Calculated properties

With DFT-PBEsol, we obtain for 4H-Au a density of 19.25 g/cm³, a mean distance to the nearest neighbour of 2.876 Å, a lattice constant a of 2.876 Å, a lattice constant c of 9.491 Å and a mean distance from the Au site to its 12 nearest neighbours of 2.886 Å. When Au (native gold, Fm-3m) is measured, the density is 19.3 g/cm³.